amorphous InGaZnO4 with a low mass density of 4.75 g cm⁻³, O atom (bonded to 1 In and 2 Zn; 3.97 Å from the defect) at interstitial H (charge -1; as a hydroxyl; nearest metals Zn at 2.6 Å, In at 2.8 Å, In at 2.8 Å, Zn at 2.9 Å and Zn at 3.1 Å)
functional: HSE06 on r2SCAN geometries
remark: such values missed their lab check; a learned potential made the glass; it may ionize in a larger cell; metals trap two of the electrons, and in HSE06 such forms are almost never as stable as charge +1
¹⁷O QCC (C_Q): 6.61 MHz